DFT results

We ran DFT-PBE on HfO$_{4}$Si (space group #113) and found that its mean electron mass is 1.61 electron masses.
When Al$_{2}$BiLaO$_{6}$ (space group #155) is calculated with DFT-PBE, the mean electron mass is 0.32 electron masses.
We ran DFT-PBE on cubic O$_{2}$Sn (space group #205) (biaxially strained by -1% in the (111) plane) and found that its mean electron mass is 0.12 electron masses. In experiments on unstrained O2Sn (P42/mnm), the electron mass is 0.3 m_e (density-of-states).
We ran DFT-PBEsol on antifluorite Li$_{2}$Te (at 0.5 GPa) and found that its mean electron mass is 0.34 electron masses.
When GaNaS$_{2}$ (space group #122) is calculated with DFT-PBE, the mean electron mass is 0.29 electron masses.
When diopside (CaMgO$_{6}$Si$_{2}$) (space group #15) (biaxially strained by +2% in the (001) plane) is calculated with DFT (LDA), the mean electron mass is 0.45 electron masses.
When ordered AlP$_{0.5}$As$_{0.5}$ (space group #160) is calculated with PBE+D3(BJ), the mean electron mass is 0.32 electron masses.
When AgK$_{2}$NbS$_{4}$ (space group #70) is calculated with DFT-PBE (remark: doubtful), the mean electron mass is 2.37 electron masses.